First-principles data

pyrochlore Lu2V2O7 (Fd-3m), at a pressure of 8 GPa by SevenNet-0 (machine-learned potential) → average volume per atom 10.9 A^3/atom
DyPtSb (I-4m2) by DFT (PBEsol) → electronic density of states near the Fermi level (within about 0.4 eV) 1.770 states/eV per atom, maximum site-projected spin moment 4.713 Bohr magnetons